Simulation summary

Q: What does r2SCAN+D3(BJ) give for Sn2Se3 (R-3m)?
A: The density of states within about 0.4 eV of the Fermi level is 0.390 states/eV per atom.

Q: What does hybrid DFT (HSE06) give for a neutral Ba vacancy in Ba2TaAs3 (Cmcm) (24-atom cell)?
A: The density of states within about 0.4 eV of the Fermi level is 0.155 states/eV per atom.

Q: What does AM05 give for a substitutional Zn impurity at the Al site (Zn$_\text{Al}$) in AlFe$_{2}$B$_{2}$ MAB phase (Zn doping level: 20%)?
A: The density of states within about 0.4 eV of the Fermi level is 0.542 states/eV per atom, the spin polarisation near the Fermi level is -7.02 %, the net spin moment of the cell is 11.66 μB and the largest spin moment on one atom is 1.198 μB.

Q: What does HSE12 give for a neutral Se vacancy in Ni2Se3 (R-3c) (30-atom cell)?
A: The density of states within about 0.4 eV of the Fermi level is 0.353 states/eV per atom.

Task: estimate the hybrid DFT (HSE06) result for Pb substituting for Ni in LaNiO3 (R-3c) (1 in 8).
Answer: density of states within about 0.4 eV of the Fermi level 0.155 states/eV per atom

Q: What does HSE12 give for Au$_{2}$TaNb$_{2}$ (Fmmm)?
A: The density of states within about 0.4 eV of the Fermi level is 0.466 states/eV per atom.

Q: What does vdW-DF3-opt2 give for MgCo4Ge6 (I-42m)?
A: The density of states within about 0.4 eV of the Fermi level is 0.344 states/eV per atom.

Q: What does BEEF-vdW give for a neutral Al-on-Ga antisite defect (Al$_\text{Ga}$) in AlGa$_{2}$Fe$_{6}$ (C2/m) (27-atom supercell)?
A: The density of states within about 0.4 eV of the Fermi level is 0.643 states/eV per atom, the spin polarisation near the Fermi level is -34.96 %, the net spin moment of the cell is 41.25 μB and the largest spin moment on one atom is 2.398 μB.

Task: estimate the DFT (PBEsol) result for Pt$_{2}$Te$_{3}$ (C2/m).
Answer: density of states within about 0.4 eV of the Fermi level 0.318 states/eV per atom

Q: What does PBEsol+SOC give for CuAuNi$_{2}$N (P4/mmm)?
A: The density of states within about 0.4 eV of the Fermi level is 0.622 states/eV per atom.

Task: estimate the DFT-LDA result for a neutral vacancy on the Ta sublattice (v$_\text{Ta}$) in VTa$_{2}$TiSi$_{8}$ (C2) (36-atom supercell).
Answer: density of states within about 0.4 eV of the Fermi level 0.428 states/eV per atom

Q: What does DFT (PBEsol) give for Pd$_{3}$NiTi$_{4}$Hf$_{4}$ (Pm)?
A: The density of states within about 0.4 eV of the Fermi level is 1.090 states/eV per atom and the energy of mixing from HfTiNi and HfTiPd in the Pnma structure is 2.196 meV/atom.

Task: estimate the DFT (PBEsol) result for a substitutional Bi impurity at the Se site (Bi$_\text{Se}$) in AgMgSe$_{2}$O$_{6}$ (C2/m) (sublattice concentration 1/6) (remark: doubtful: the average over energy may be far from the value at the Fermi level itself, and can even change the other way).
Answer: density of states within about 0.4 eV of the Fermi level 0.274 states/eV per atom

Q: What does hybrid DFT (HSE06) give for Pt substituting for In in Ni3In (P63/mmc) (1 in 6)?
A: The density of states within about 0.4 eV of the Fermi level is 0.293 states/eV per atom, the spin polarisation near the Fermi level is -16.53 % and the largest spin moment on one atom is 0.896 μB.

Q: What does DFT (PBEsol) give for a neutral vacancy on the N sublattice (V$_\text{N}$) in Al$_{2}$Y$_{6}$N (Fm$\bar{3}$m) (36-atom supercell)?
A: The density of states within about 0.4 eV of the Fermi level is 0.860 states/eV per atom.

Task: estimate the hybrid DFT (HSE06) result for Pd$_{4}$Os$_{2}$Ru (C2/m).
Answer: density of states within about 0.4 eV of the Fermi level 0.736 states/eV per atom and energy of mixing from Os3Pd4 and Ru3Pd4 in the C2/m structure -7.651 meV/atom

Q: What does DFT (PBEsol) give for a neutral vacancy on the Ag sublattice (V$_\text{Ag}$) (site 2 of 3) in CuAg$_{6}$ (I4/mmm) (35-atom supercell)?
A: The density of states within about 0.4 eV of the Fermi level is 0.266 states/eV per atom.

Q: What does DFT-LDA give for Na substituting for Co in PtCoO2 (R-3m) (1 in 7) (remark: doubtful)?
A: The density of states within about 0.4 eV of the Fermi level is 0.547 states/eV per atom.

Task: estimate the r2SCAN-L result for Be substituting for Mn in MnAl (Pm-3m) (25% Be).
Answer: density of states within about 0.4 eV of the Fermi level 0.786 states/eV per atom, spin polarisation near the Fermi level -52.24 %, net spin moment of the cell 4.851 μB and largest spin moment on one atom 1.726 μB

Task: estimate the DFT (r2SCAN) result for a neutral vacancy on the Sr sublattice (V$_\text{Sr}$) in IrSrGe$_{3}$ (I4mm) (25-atom supercell).
Answer: density of states within about 0.4 eV of the Fermi level 0.426 states/eV per atom

Q: What does DFT (r2SCAN) give for a neutral vacancy on the Nb sublattice (V$_\text{Nb}$) (site 5 of 6) in MoNb$_{6}$TaC$_{4}$ (P3m1) (48-atom supercell)?
A: The density of states within about 0.4 eV of the Fermi level is 0.431 states/eV per atom.

Task: estimate the AM05 result for Cr$_{2}$Ta (I4$_{1}$/amd).
Answer: density of states within about 0.4 eV of the Fermi level 1.056 states/eV per atom

Task: estimate the hybrid DFT (HSE06) result for a substitutional B impurity at the C site (B$_\text{C}$) (next to 3 Ta and 3 V) in VNbTaC$_{2}$ (R3m) (sublattice concentration 1/14).
Answer: density of states within about 0.4 eV of the Fermi level 0.286 states/eV per atom

Q: What does hybrid DFT (HSE06) give for a neutral vacancy on the Rh sublattice (V$_\text{Rh}$) in Al$_{5}$RhTi (P4/mmm) (28-atom supercell)?
A: The density of states within about 0.4 eV of the Fermi level is 0.324 states/eV per atom.